Formula & Symmetry & System & Method & Remark & Surface energy [J/m2] \\
\hline
(100)-oriented TiNbO4 surface & #65 & d_slab = 13.2 Å & SevenNet-l3i5 (machine-learned potential) & - & 0.61 \\
(11-20)-oriented Zr2CN surface & #166 & d_slab = 4.9 Å & GGA-PBE & doubtful: it includes the strain energy of another functional's geometry & 3.12 \\
Ba2Ca5 & C2/m & (100) surface, 19.7 Å film & GGA-PBEsol & - & 0.47 \\
(111)-oriented cuprite dicopper oxide surface & - & d_slab = 9.7 Å & r²SCAN & - & 0.97 \\